When the (11-20) surface of Ga2Al3P5 [R3m] (5.8 Å film) is calculated with HSEsol, the calculated band gap is 1.1 eV.
When SnCu₂Cl₆ [R3, no. 146] is calculated with rVV10, the hole mass (harmonic mean over directions) is 3.232 m_e, the shear modulus (Hill average) is 8.48 GPa, the Young's modulus (Hill average) is 22.40 GPa, the elastic constant C11 is 43.70 GPa and the elastic constant C12 is 20.40 GPa.